Calculated properties

compound, space group, system, functional, remark, result
indium gallium zinc oxide InGaZnO4, P2/m, "complex of magnesium at the zinc position and nitrogen at the oxygen position, cations ordered, O site, first shell of 2 Ga + 2 Zn with mean distance 1.99 Å, m_tot = 2 μB at q = +3 and 1 μB at q = +2, metastable (not lowest-energy) state at q = +3", r²SCAN, one charge is never the lowest (negative U); the pair isn't bound at some charges; one charge would lose its carrier to a band; this method missed its lab check, transition level above valence band (+3/+2) -0.13 eV; transition level below conduction band (+3/+2) 1.92 eV
PbZrO3, Pbam, "Se on O's site, on the 4f site with 2 Zr neighbours at a mean 2.05 Å", r2SCAN with HSE06 band edges, a charge may not be stable; a lower state may be missing; the host's gap is unsure; the carriers probably lie mostly on the host's atoms, transition level above valence band (0/-2) 3.64 eV; transition level below conduction band (0/-2) 0.22 eV; transition level above valence band (-2/-4) 3.64 eV; transition level below conduction band (-2/-4) 0.22 eV
wurtzite AlN, P63mc, "Ca on Al's site next to S on N's site, in its lowest form at each charge", r²SCAN, the pair may not be bound; one charge would lose its carrier to a band; not checked against measurements, transition level above valence band (+2/+1) -0.17 eV; pressure coefficient of the transition level's height above the valence band (+2/+1) -4 meV/GPa; pressure coefficient of the transition level's depth below the conduction band (+2/+1) 46 meV/GPa
rutile SnO2, P42/mnm, "Os on Sn's site, net spin 1 μB at charge +3 and 0 μB at charge +2", HSE, -, transition level above valence band (+3/+2) 0.11 eV; transition level below conduction band (+3/+2) 2.75 eV
substitutional CH at the Se site in a freestanding GaSe monolayer, -, -, r2SCAN+rVV10 + SOC, such values missed their lab check, transition level above valence band (+1/0) -0.17 eV; transition level below conduction band (+1/0) 2.74 eV; transition level relative to the vacuum level (+1/0) -6.22 eV; transition level above valence band (0/-1) 0.54 eV; transition level below conduction band (0/-1) 2.03 eV; transition level relative to the vacuum level (0/-1) -5.52 eV
α-Al2O3, R-3c, "complex of gallium at the aluminum position and hydrogen in an interstitial position, total magnetization (μB): 1 for q = 0, 0 for q = -1", DD-r2SCAN, one charge is never the lowest (negative U), transition level above valence band (0/-1) 5.69 eV; transition level below conduction band (0/-1) 4.46 eV
"an extra Y atom in hydrogenated amorphous silicon, with 10% H", -, mean over cells' lowest sites, DD-PBE0 on r2SCAN geometries, not checked against measurements; a learned potential made the glass; charge or spin leaves the guest in some cells; an electronic state is unsure, transition level above valence band (+1/0) 0.95 eV
bixbyite Y2O3, -, "complex of silicon at the yttrium position and a native oxygen interstitial, energetically preferred configuration in each charge state", DD-r2SCAN, not checked against measurements, transition level above valence band (+1/-1) 2.43 eV; pressure coefficient of the transition level's height above the valence band (+1/-1) 23 meV/GPa; pressure coefficient of the transition level's depth below the conduction band (+1/-1) 6 meV/GPa
2H-WS2, P6_3/mmc, "hydrogen in an interstitial position, total magnetization (μB): 1 for q = 0, 0 for q = -1", HSE, -, transition level above valence band (0/-1) 1.16 eV; transition level below conduction band (0/-1) 0.36 eV
alpha-Ge, -, "complex of a gallium substitutional and a sulfur substitutional, total magnetization (μB): 1 for q = 0, 0 for q = -1", HSE, it has rearranged away from the named sites, transition level above valence band (0/-1) 0.65 eV; transition level below conduction band (0/-1) 0.15 eV
zinc blende CdS, -, platinum at the cadmium position, DD-RSH-CAM, "spin-orbit coupling matters here, and is left out; less sure for a partly filled d or f shell", transition level above valence band (+1/0) 1.11 eV; transition level below conduction band (+1/0) 1.57 eV; transition level above valence band (0/-1) 2.15 eV; transition level below conduction band (0/-1) 0.53 eV
zinc blende GaAs, F-43m, "complex of an arsenic-on-gallium antisite defect and zinc at the gallium position, energetically preferred configuration in each charge state", r²SCAN, -, transition level above valence band (+1/0) 0.44 eV; pressure coefficient of the transition level's height above the valence band (+1/0) 15 meV/GPa; pressure coefficient of the transition level's depth below the conduction band (+1/0) 96 meV/GPa
zinc blende SiGe, -, "zinc at the silicon position, ordered-alloy cell, N↑ − N↓ equivalent to 1 μB with defect charge -1 and 0 μB with defect charge -2", HISS, this method missed its lab check, transition level above valence band (-1/-2) 0.52 eV; transition level below conduction band (-1/-2) 0.83 eV
4H-SiC, P63mc, "Sc on Si's site next to interstitial O, in its lowest form at each charge", r²SCAN, the spin is unsure; not checked against measurements, transition level above valence band (+1/0) 0.08 eV; pressure coefficient of the transition level's height above the valence band (+1/0) 5 meV/GPa; pressure coefficient of the transition level's depth below the conduction band (+1/0) -3 meV/GPa
cuprite (Cu2O), -, "complex of zinc at the copper position and zinc at the copper position, energetically preferred configuration in each charge state", HSE, not checked against measurements, transition level above valence band (+1/0) 0.80 eV; pressure coefficient of the transition level's height above the valence band (+1/0) -2 meV/GPa; pressure coefficient of the transition level's depth below the conduction band (+1/0) 26 meV/GPa
wurtzite ZnO, -, "cobalt at the zinc position, total magnetization (μB): 4 for q = +1, 3 for q = 0", r²SCAN, this method missed its lab check, transition level above valence band (+1/0) 0.58 eV; transition level below conduction band (+1/0) 0.68 eV
magnesium cadmium telluride Mg3CdTe4, P-43m, "platinum in an interstitial position, ordered phase of the alloy", G0W0@r2SCAN + r2SCAN+rVV10 relaxation energies, "a lower state may be missing; spin-orbit coupling matters here, and is left out; less sure for a partly filled d or f shell; the host's gap may be too narrow; not converged with the cell's size; not checked against measurements", transition level above valence band (+1/0) 0.95 eV
rutile TiO2, -, "vanadium at the titanium position, total magnetization (μB): 1 for q = 0, 2 for q = -1", r²SCAN, depends on the cell's size; this method missed its lab check, transition level above valence band (0/-1) 1.74 eV; transition level below conduction band (0/-1) 0.48 eV
alpha-CaF2, -, "complex of a calcium vacancy defect and a native fluorine interstitial, energetically preferred configuration in each charge state", r²SCAN, not checked against measurements, transition level above valence band (-1/-2) 1.22 eV; pressure coefficient of the transition level's height above the valence band (-1/-2) 41 meV/GPa; pressure coefficient of the transition level's depth below the conduction band (-1/-2) 26 meV/GPa
interstitial Al in amorphous As2Se3, -, averaged over the lowest-energy site in each cell, r²SCAN, "not checked against measurements; a learned potential made the glass; the guest binds to a flaw of the glass in some cells; a charge between them is left out, as it didn't stay on the guest", transition level above valence band (+3/+1) 0.02 eV
cubic BAs, -, gold in an interstitial position, G0W0@r2SCAN + r2SCAN relaxation energies, "a lower state may be missing; not converged with the cell's size; spin-orbit coupling matters here, and is left out; less sure for a partly filled d or f shell; a charge may not be stable; not checked against measurements", transition level above valence band (0/-1) 1.62 eV
YAG (Al5Y3O12), Ia-3d, "potassium at the aluminum position, Wyckoff 16a site, 6-fold coordinated by O, mean neighbour distance 1.92 Å", r2SCAN with HSE06 band edges + a polaron self-interaction correction, a lower state may be missing; the host's gap may be too narrow; the carriers probably lie mostly on the host's atoms, transition level above valence band (-1/-2) 2.18 eV; transition level below conduction band (-1/-2) 4.07 eV
t-HfO2, -, nickel at the hafnium position, G0W0@r2SCAN + r2SCAN relaxation energies, less sure for a partly filled d or f shell; the host's gap may be too narrow; a doubtful quasiparticle; not converged with the cell's size; not checked against measurements, transition level above valence band (+5/+4) 1.27 eV
zircon-type ZrSiO4, -, "complex of phosphorus at the silicon position and an oxygen vacancy defect, energetically preferred configuration in each charge state", HSE, not checked against measurements, transition level above valence band (+1/0) 5.45 eV; pressure coefficient of the transition level's height above the valence band (+1/0) 20 meV/GPa; pressure coefficient of the transition level's depth below the conduction band (+1/0) 8 meV/GPa
hafnium zirconium oxide HfZrO4, Pc, "titanium at the hafnium position, total magnetization (μB): 1 for q = -1, 2 for q = -2", HISS, this method missed its lab check, transition level above valence band (-1/-2) 5.65 eV; transition level below conduction band (-1/-2) 0.84 eV
indium aluminum nitride InAl7N8, Cm, "platinum at the indium position, ordered phase of the alloy", DD-RSH-CAM, "spin-orbit coupling matters here, and is left out; less sure for a partly filled d or f shell", transition level above valence band (0/-1) 3.29 eV; transition level below conduction band (0/-1) 1.93 eV; transition level above valence band (-1/-2) 4.11 eV; transition level below conduction band (-1/-2) 1.11 eV; transition level above valence band (-2/-3) 4.70 eV; transition level below conduction band (-2/-3) 0.52 eV
cubic TiSrO3, -, platinum in an interstitial position, DD-RSH-CAM, "a lower state may be missing; spin-orbit coupling matters here, and is left out; less sure for a partly filled d or f shell; this method missed its lab check", transition level above valence band (+2/+1) 4.08 eV; transition level below conduction band (+2/+1) 0.19 eV
diamond cubic Si, Fd-3m, "complex of an arsenic substitutional and an antimony substitutional, total magnetization (μB): 0 for q = +2, 1 for q = +1", HISS, the pair isn't bound at some charges; this method missed its lab check, transition level above valence band (+2/+1) 1.02 eV; transition level below conduction band (+2/+1) 0.40 eV
beta-Ga2O3, -, "complex of indium at the gallium position and an oxygen vacancy defect, energetically preferred configuration in each charge state", r²SCAN, the pair may not be bound; its two charges lie on unlike sites or axes; not checked against measurements, transition level above valence band (+2/0) 1.66 eV; pressure coefficient of the transition level's height above the valence band (+2/0) -26 meV/GPa; pressure coefficient of the transition level's depth below the conduction band (+2/0) 71 meV/GPa
B-Nb2O5, C2/c, Re on Nb's site, DD-RSH-CAM, "spin-orbit coupling matters here, and is left out; less sure for a partly filled d or f shell; a charge may not be stable", transition level above valence band (+2/+1) 2.96 eV; transition level below conduction band (+2/+1) 1.85 eV; transition level above valence band (+1/0) 3.19 eV; transition level below conduction band (+1/0) 1.62 eV; transition level above valence band (0/-1) 3.25 eV; transition level below conduction band (0/-1) 1.57 eV
wurtzite GaN, P6_3mc, "complex of indium at the gallium position and zinc at the gallium position, total magnetization (μB): 1 for q = 0, 0 for q = -1", r²SCAN, this method missed its lab check, transition level above valence band (0/-1) 0.21 eV; transition level below conduction band (0/-1) 2.15 eV
Ge4Se3S, P-1, "Au on Ge's site, an ordered alloy, on the 2i site with 1 S + 2 Se neighbours at a mean 2.53 Å", DD-RSH-CAM, "spin-orbit coupling matters here, and is left out; may be too deep; less sure for a partly filled d or f shell; this method missed its lab check", transition level above valence band (0/-1) 0.18 eV; transition level below conduction band (0/-1) 1.23 eV